{"formula": "Au segregated at the Σ5 (210)[001] symmetric tilt grain boundary in fcc Cu", "case": "substituting for Cu 1.7 Å from the boundary plane, one solute atom per 0.86 nm²", "xc": "DFT-r2SCAN", "remark": "this method missed its lab check", "segregation energy from a substitutional site in bulk Cu (negative if bound) [eV]": -0.31}